Calculated properties

unsupported (100) nanosheet comprising 6 cationic layers of orthorhombic Pca21-Hf0.5Zr0.5O2, polar axis c, Hf and Zr in alternate planes, 1×2 cell, bare, doped with 1 Si for Hf per 51 Å² cell, dopants in the middle layers | r2SCAN+rVV10 (remark: not checked against measurements; includes the doped film's leaving its phase) | mean effective coordination number of Si: 4.0 | mean bond length of Si: 1.663 Å | mean Bader charge of Si: 3.20 e | mean change in the bond vectors far from the dopants: 0.37 Å